{"formula": "monoclinic hafnia", "sg": "P2_1/c, no. 14", "case": "Y_Hf–Ta_Hf, charge +1, spin 1/2, about C1 symmetry, nucleus: Ta with 7 O at 1.90 to 2.20 Å, part of the defect, 3.71 Å from the atom with the most spin", "xc": "r²SCAN on HSE06 geometries", "remark": "transition-metal guests' couplings missed their lab check; the isotropic part lacks core polarization; in a test radical the isotropic part was over 25% off the all-electron value", "axial ¹⁸¹Ta hyperfine coupling b (A∥ = a + 2b) [MHz]": 0.12}
{"formula": "HfZrO4", "sg": "Pc", "case": "Ta on Hf's site, polar orthorhombic phase, Hf and Zr in alternate (001) planes, charge -2, spin 1/2, about C1 symmetry, nucleus: Ta with 6 O at 2.06 to 2.36 Å, part of the defect and with the most spin", "xc": "HSE", "remark": "transition-metal guests' couplings missed their lab check; this charge is never the stable one; the orbital term is left out, and may be large; the isotropic part lacks core polarization; in a test radical the isotropic part was over 25% off the all-electron value", "axial ¹⁸¹Ta hyperfine coupling b (A∥ = a + 2b) [MHz]": 46.2}